Simulation summary

non-crystalline GeSe, reaction Ge-Se + CH3OH → Ge-OCH3 + H-Se of one molecule with one Ge-Se bond, at a typical bond of length 2.42 Å, where the Ge under attack has 3 Se and 1 Ge neighbors and the departing Se has 2 Ge, at 93° to the bond; PBE0-D3(BJ) on r²SCAN+rVV10 geometries (remark: not checked against measurements; a learned potential made the glass); ΔE(free molecule + empty glass → pre-reaction complex) 1.03 eV
SiBCN (amorphous, 8 at% H, model formula Si$_{28}$B$_{24}$N$_{54}$C$_8$H$_{10}$), reaction B-N + HBr → B-Br + H-N of one molecule with one B-N bond, at a 1.43 Å bond chosen as representative, where the B under attack is bound to 2 N and 1 C and the departing N to 2 B and 1 Si, that N having back bonds at 107° and 120° to the bond; r²SCAN on r²SCAN+rVV10 geometries (remark: not checked against measurements; the glass is a bond-switching model; this glass's gap and easiest reactions may be those of defects); ΔE(free molecule + empty glass → pre-reaction complex) -0.40 eV